| Compound | Case | Theory | Remark | Result |
|---|---|---|---|---|
| SrTiO3 in the perovskite structure with 2 La and 2 Ga substituting for Sr and Ti, respectively, per 8 f.u. | one quasi-random cell, stress-free, space group Amm2 | r2SCAN+rVV10 | not checked against measurements; its symmetry isn't settled | avg. bond distance for Ga 1.971 Å; minimum first-shell bond length R_min of Ga 1.940 Å; ECN of Ga 6; maximum displacement of gallium atoms from their ideal sites 0.02 Å; maximum displacement of oxygen atoms from their ideal sites 0.35 Å |
| free-standing slab model of the (010) surface of polar orthorhombic Pmn2_1 HfO2 containing 6 cation layers | hkl relative to a 3.4 Å × 5.1 Å × 3.8 Å cell, unpassivated | r2SCAN+rVV10 | not checked against measurements | distance between cation planes 1 and 2, counting inward from the surface (average of top and bottom faces) 2.461 Å; distance between cation planes 2 and 3, counting inward from the surface (average of top and bottom faces) 2.704 Å; distance between cation planes 3 and 4, counting inward from the surface (average of top and bottom faces) 2.445 Å |